Computed values

formula & space group & case & method & remark & N(E) within ~0.4 eV of E$_F$ [states/eV per atom] \\
\hline
Cr$_2$Ti & #227 & As$_{Cr}$ defect, on 1 of 16 sublattice sites & DFT (LDA) & doubtful: the average over energy may be far from the value at the Fermi level itself, and can even change the other way & 0.811 \\
rock-salt zirconium(III) nitride & #225 & Sb$_{Zr}$ defect, on 1 of 16 sublattice sites & MS1 & - & 0.304 \\